Simulation summary

Al$_{2}$Cu (P$\bar{3}$m1, #164), +1.5% uniaxial deformation along [1$\bar{1}$00], cell otherwise fixed | GGA-PBEsol | lowest ω$_{opt}$(Γ) (< 0 if imaginary) 157.6 cm-1
Ge$_{3}$C (P3m1, #156) | GGA-PBEsol | incompressibility 94 GPa